* scission of AlH$_2$I* into AlH$_2$* and I* on γ-TiAl(110) terminated by Al: rev-vdW-DF2 (remark: this method missed its lab check) energy of the transition state relative to the gas-phase reactant -1.86 eV
* one Pb atom on free-standing monolayer 1H-WSe2 with one Se vacancy in the upper face: HSE06+rVV10 on r2SCAN+rVV10 geometries (remark: the same calculation in r2SCAN+rVV10 missed its lab check) binding energy (at its deepest site, against the free atom, positive if bound) 3.38 eV, energy relative to the free atom (at the transition state for passing through) 3.77 eV, energy relative to an adatom on the pristine sheet (at its deepest site) -2.43 eV, energy relative to an adatom on the pristine sheet (at the transition state for passing through) 4.72 eV
* InGaZnO$_4$ (indium gallium zinc oxide) (P2/m), point defect $\mathrm{Se_{O}}$, Ga and Zn ordered in rows, charge +3, spin 1/2, on the O site with 1 Ga and 3 In at a mean 2.15 Å, about C1 symmetry, nucleus: O with 1 Zn at 2.00 Å, 2 In at 2.18 to 2.19 Å and 1 Se at 2.28 Å, 2.28 Å from the atom with the most spin: PBEsol on HSE06 geometries (remark: this charge is never the stable one) isotropic ¹⁷O hyperfine coupling a -81.5 MHz, axial ¹⁷O hyperfine coupling b (A∥ = a + 2b) -43.7 MHz, quadrupole coupling eQVzz/h of ¹⁷O -3.80 MHz, net spin on the atom (in its Voronoi cell) 0.285 electrons
* interstitial O in amorphous In-Ga-Zn oxide (In:Ga:Zn = 5:1:6), at a site where it rests at charge 0 as a peroxide ion, with O bonded to Zn at 2.15 Å, In at 2.26 Å, Zn at 2.45 Å, and O bonded to Zn at 2.01 Å, In at 2.23 Å, Ga at 2.32 Å: DFT-HSE06 (remark: a learned potential made the glass; not checked against measurements, and a related check on crystals missed; the RPA puts such levels lower in energy; one site in one model) transition level below conduction band (0/-2) 0.42 eV
* H-transfer step from adsorbed CH$_3$CH(CH$_3$)CHC(CH$_3$)CH$_3$ to the Ru(0001) surface, CH$_3$CH(CH$_3$)CHC(CH$_3$)CH$_3$* → CH$_3$C(CH$_3$)CHC(CH$_3$)CH$_3$* + H*: RPBE//rev-vdW-DF2 (remark: not checked against measurements) reaction energy (each species adsorbed separately) -0.31 eV
* silicon dangling bond with one oxygen and two silicon neighbors close to the interface of a HfO$_2$/SiO$_2$ bilayer on Si(001) (model 2), 0.6 Å into the Si from interface 4, the lower (001) face of Si against SiO2: DFT-HSE06 (remark: one site in one model; this method failed its lab check) transition level above valence band of Si (0/-1) 1.13 eV, transition level below conduction band of Si (0/-1) 0.00 eV, transition level above valence band of amorphous HfO2 (0/-1) 3.87 eV, transition level below conduction band of amorphous HfO2 (0/-1) 1.69 eV, transition level above valence band of amorphous SiO2 (0/-1) 4.84 eV, transition level below conduction band of amorphous SiO2 (0/-1) 2.63 eV
* gaseous IrOCl3, name: trichlorooxoiridium: ωB97X-D3(BJ) Ir-O distance 1.657 Å, Ir-Cl distance (center to ligand) 2.220 Å, Cl-Ir-Cl angle 98 degrees, smallest Cl-Ir-O angle 119 degrees, largest Cl-Ir-O angle 120 degrees
* the aqueous reaction HF + Al(OH)2(SbH2)(H2O) → AlF(OH)2(H2O) + SbH3, undissociated molecules at 1 mol/L in pure water, no explicit solvent: ωB97M-V/C-PCM//B3LYP-D4 (remark: checked against only a few measurements) Gibbs energy of reaction at 25 °C -139.2 kJ/mol